BSE on r2SCAN run on FNO2 (Fdd2) finished: F K-edge XLD = 11.40 Mb, BSE core-exciton binding energy of the first F K-edge peak = 6.5 eV
fully quasi-harmonic phonons in HSE06 (with r2SCAN's k-mesh correction) run on Th3P4-type La3Se4 finished: mean linear thermal expansivity at room temperature from fully quasi-harmonic HSE06 phonons = 25.3 ppm/°C
r2SCAN+rVV10 run on InAl4As5 (C2221), (501) surface finished: E_surf = 0.9 J/m^2
HSE run on ordered Sc0.5Al0.5N (P3m1) finished: calculated smallest valence-to-conduction band separation at the same k-point = 4.59 eV